DFT results

DFT (r2SCAN) gives Nb substituting for Ta in TaMnIr2 (P4/mmm) (1 in 8) (remark: doubtful: it includes the strain energy of another functional's geometry) a ΔE_sub of 0.20 eV.

rMS-RPBEl gives substitutional Y on the Yb site (YYb) in C14 YbOs₂ (1 out of 12) (remark: doubtful: it includes the strain energy of another functional's geometry) a ΔE_sub of -0.86 eV.

DFT-PBEsol gives substitutional Cl on the Se site (ClSe) in Zr₂Se (No. 194) (1 out of 8) a ΔE_sub of 0.78 eV.

hybrid DFT (HSE06) predicts that substitutional Sc on the Hf site (ScHf) (8-fold site) in Hf₅Ir₃ (No. 193) (1 out of 20) has a ΔE_sub of -0.12 eV.